First-principles data

Q: What does PBEsol give for CrNbS$_{2}$O$_{10}$ (space group #75)?
A: The largest spin moment on one atom is 2.436 μB.